Computed values

We ran r²SCAN ΔSCF on r²SCAN+rVV10 geometries on a surface Al atom (bonded to 3 O, and to O of the adsorbate; 0.6 Å below the adsorbate-free surface's top heavy atom) beside reacted MeOH (split into CH3O (on Al) and H (on O)) on bare a-Al₂O₃ surface (coverage 0.90 per nm²) (remark: one small patch, and a learned potential made the glass; other products may be lower) and found that its core-level Al 2p3/2 binding-energy shift (relative to the substrate's own line) is -0.01 eV, its initial-state part of the Al 2p3/2 shift (relative to the substrate's own line) is -0.33 eV and its final-state (screening) part of the Al 2p3/2 shift (relative to the substrate's own line) is 0.32 eV.
When a surface Al atom (bonded to 3 N, and to F of the adsorbate; 0.8 Å below the adsorbate-free surface's top heavy atom; one of 3 alike) beside reacted F2 (split into 2 × F (on Al)) on clean AlN(101̄0) slab (coverage 1.08 per nm²) is calculated with HSE06 ΔSCF on r²SCAN+rVV10 geometries (remark: its lab check passed, but had no case like this; other products may be lower), the core-level Al 2p3/2 binding-energy shift (relative to the substrate's own line) is 0.66 eV.